Simulation summary

gas-phase dissociative electron attachment e⁻ + TeCl(NEtMe) → Te(NEtMe) + Cl⁻ / B2GP-PLYP-D3(BJ)//ωB97X-D3(BJ) (remark: not checked against measurements) / thermochemical threshold energy at 0 K: -0.84 eV
AlCl⁺ + CF3 + 2e⁻ channel in electron ionization of gas-phase Al(CF3)Cl / ωB97M-V//ωB97X-D3(BJ) (remark: not checked against measurements) / thermochemical threshold energy at 0 K: 10.47 eV
RuOF2(a) → RuOF(a) + F(a) on the Ru(0001) facet / RPBE//rev-vdW-DF2 / activation barrier from the adsorbed reactant: 0.13 eV / energy of the transition state relative to the gas-phase reactant: -2.78 eV
Ti3AlC(001)/a-HfO2/Ti3AlC(001) stack, Al atom (bonded to 8 Ti at 2.65 to 2.92 Å and 1 Hf at 3.13 Å; in the electrode's outer plane) in a stack / DFT (r2SCAN) (remark: one small model of the interface; the stack's own moments are left out) / Bader charge of Al (ground state): -1.17 e
encounter complex in the gas-phase protolytic reaction of BBr3 with CH3OH yielding BBr2OCH3 and HBr, singlet / PBE0-D3(BJ)//ωB97X-D3(BJ) (remark: not checked against measurements) / enthalpy at 298 K relative to the separated reactants: -56.7 kJ/mol
3C-carborundum (space group No. 216), Zn_C center, charge +4, Zn relaxed off the site, like an interstitial beside a vacancy, no free-carrier scattering / r2SCAN + T-matrix and Boltzmann transport (remark: this method missed its lab check on dopants that give free carriers; the defect's scattering is probably a little low; may not be converged in the phonon mesh) / lattice thermal conductivity at 300 K (1e17 defects/cm³): 501 W/(m K) / lattice thermal conductivity at 300 K (1e18 defects/cm³): 472 W/(m K) / lattice thermal conductivity at 300 K (1e19 defects/cm³): 353 W/(m K) / lattice thermal conductivity at 300 K (1e20 defects/cm³): 172 W/(m K)
α-cristobalite SiO2(101) with 4.9 Cl per nm², etch step (*O)3SiCl + HF(g) + NH3(g) → (*O)3SiF + HCl(g) + NH3(g) (HF replacing Cl, with NH3 as the proton's relay), 1.63 nm² cell / r2SCAN+rVV10 (remark: this method missed its lab check on barriers) / activation barrier (from the adsorbed state): 0.27 eV / transition-state energy (relative to the separated reactants): -0.81 eV / overall barrier (largest rise from any state to a later one, desorption included): 0.87 eV
a-InGaZnO4 (cooling rate 3 K/ps), O atom (bonded to 3 Ga; 2.48 Å from the defect) at interstitial H (charge -1; as a hydroxyl; nearest metals Ga at 2.4 Å, In at 2.5 Å, In at 2.8 Å, In at 3.2 Å and Zn at 3.3 Å) / HSE06 on r2SCAN geometries (remark: such values missed their lab check; a learned potential made the glass; it may ionize in a larger cell; metals trap two of the electrons, and in HSE06 such forms are almost never as stable as charge +1; includes a lasting rearrangement of the glass) / quadrupole coupling C_Q of ¹⁷O: 5.78 MHz